crystal	system	functional	remark	thermodynamic threshold (T = 0 K) [eV]
gas-phase dissociative ionization e⁻ + SiMe(NC4H8) → SiMe⁺ + NC4H8 + 2 e⁻	ligand: pyrrolidino	ωB97M-V//ωB97X-D3(BJ)	not checked against measurements	10.81
HfF<sub>2</sub>(OH)⁻ + F dissociation channel of electron attachment to an isolated HfF<sub>3</sub>(OH) molecule	-	CCSD(T)//ωB97X-D3(BJ)	not checked against measurements	5.91